At the DFT-HSE06 level, PtSSe (P3m1) shows a calculated width of the largest electronic gap close to EF of 0.485 eV and a calculated energy of the lowest unoccupied state relative to the highest occupied state of 0.485 eV.

According to MACE-MPA-0+D3(BJ) (machine-learned potential), a two-dimensional (2D) nanosheet of hafnium pentatelluride (Cmcm) (1 layer) has an energy of cleavage of 0.43 J/m².